Computed values

* Cd(OH)2 (P-3m1): r²SCAN+rVV10 electric field gradient Vzz at Cd 5.21 ×10²¹ V/m², η of the EFG at Cd 0.00, electric field gradient Vzz at O 11.2 ×10²¹ V/m², η of the EFG at O 0.00, unsigned quadrupole coupling constant (QCC) of O 6.96 MHz, highest O NQR frequency 2.09 MHz
* boehmite (AlO(OH)) (Cmc2₁, #36): r²SCAN+rVV10 electric field gradient Vzz at Al 0.59 ×10²¹ V/m², η of the EFG at Al 0.58, unsigned quadrupole coupling constant (QCC) of Al 2.10 MHz, highest Al NQR frequency 0.596 MHz, electric field gradient Vzz at H 2.96 ×10²¹ V/m², η of the EFG at H 0.02
* YFe4B2 (Cmmm): r2SCAN meta-GGA electric field gradient Vzz at Y -7.44 ×10²¹ V/m², η of the EFG at Y 0.04, electric field gradient Vzz at B 0.49 ×10²¹ V/m², η of the EFG at B 0.07, unsigned quadrupole coupling constant (QCC) of B 0.477 MHz, highest B NQR frequency 0.239 MHz
* triclinic C₂H₂₀CdN₆O₁₂S₂ (P1̄, #2): r²SCAN+rVV10 electric field gradient Vzz at Cd -2.54 ×10²¹ V/m², η of the EFG at Cd 0.38, electric field gradient Vzz at C 2.87 ×10²¹ V/m², η of the EFG at C 0.04, electric field gradient Vzz at S -0.78 ×10²¹ V/m², η of the EFG at S 0.95
* monoclinic RhF₅ (C2/c, #15): r²SCAN+rVV10 electric field gradient Vzz at Rh -19.7 ×10²¹ V/m², η of the EFG at Rh 0.04
* rhombohedral Rb₂TlGa₃F₁₂ (R3̄m, #166): r2SCAN meta-GGA electric field gradient Vzz at Ga -9.75 ×10²¹ V/m², η of the EFG at Ga 0.05, unsigned quadrupole coupling constant (QCC) of Ga 40.3 MHz, highest Ga NQR frequency 20.2 MHz
* orthorhombic P (Imma, #74): r2SCAN meta-GGA electric field gradient Vzz at P -2.02 ×10²¹ V/m², η of the EFG at P 0.66
* tetragonal SrLa₂Mn₂O₇ (I4/mmm, #139): r²SCAN+U electric field gradient Vzz at Sr 3.52 ×10²¹ V/m², η of the EFG at Sr 0.00, unsigned quadrupole coupling constant (QCC) of Sr 26.0 MHz, highest Sr NQR frequency 4.33 MHz, electric field gradient Vzz at La -15.9 ×10²¹ V/m², η of the EFG at La 0.00
* cubic Fr₂AcAgCl₆ (Fm3̄m, #225): r²SCAN+rVV10 electric field gradient Vzz at Fr 0.00 ×10²¹ V/m², electric field gradient Vzz at Ag 0.00 ×10²¹ V/m², electric field gradient Vzz at Ac 0.00 ×10²¹ V/m², electric field gradient Vzz at Cl 3.40 ×10²¹ V/m², η of the EFG at Cl 0.00, unsigned quadrupole coupling constant (QCC) of Cl 6.71 MHz
* trigonal MnSb₂O₆ (P321, #150): r²SCAN+U electric field gradient Vzz at Mn -1.03 ×10²¹ V/m², η of the EFG at Mn 0.82, unsigned quadrupole coupling constant (QCC) of Mn 8.18 MHz, highest Mn NQR frequency 2.23 MHz
* MgCdS2 (Pmn21): r2SCAN meta-GGA electric field gradient Vzz at Mg 1.09 ×10²¹ V/m², η of the EFG at Mg 0.24, unsigned quadrupole coupling constant (QCC) of Mg 5.27 MHz, highest Mg NQR frequency 1.56 MHz, electric field gradient Vzz at Cd -9.96 ×10²¹ V/m², η of the EFG at Cd 0.81
* triclinic C₁₄H₁₀O₄N₂ (P1̄, #2): r²SCAN+rVV10 electric field gradient Vzz at N -10.9 ×10²¹ V/m², η of the EFG at N 0.38, unsigned quadrupole coupling constant (QCC) of N 5.37 MHz, highest N NQR frequency 4.53 MHz
* NiSnP (P21/c): r2SCAN meta-GGA electric field gradient Vzz at P 5.37 ×10²¹ V/m², η of the EFG at P 0.71
* hexagonal SrFe₃Ge₂ (P6₃/mmc, #194): r2SCAN meta-GGA electric field gradient Vzz at Sr -2.94 ×10²¹ V/m², η of the EFG at Sr 0.00, unsigned quadrupole coupling constant (QCC) of Sr 21.7 MHz, highest Sr NQR frequency 3.61 MHz, electric field gradient Vzz at Ge 1.85 ×10²¹ V/m², η of the EFG at Ge 0.00
* monoclinic Sr₂MnMoO₆ (P2₁/c, #14): r²SCAN+U electric field gradient Vzz at Sr -3.84 ×10²¹ V/m², η of the EFG at Sr 0.70, unsigned quadrupole coupling constant (QCC) of Sr 28.3 MHz, highest Sr NQR frequency 4.53 MHz, electric field gradient Vzz at Mn 0.45 ×10²¹ V/m², η of the EFG at Mn 0.34
* tetragonal CoPdPtAu (P4mm, #99): r2SCAN meta-GGA electric field gradient Vzz at Co -5.21 ×10²¹ V/m², η of the EFG at Co 0.00, unsigned quadrupole coupling constant (QCC) of Co 52.9 MHz, highest Co NQR frequency 11.3 MHz, electric field gradient Vzz at Pd 2.24 ×10²¹ V/m², η of the EFG at Pd 0.00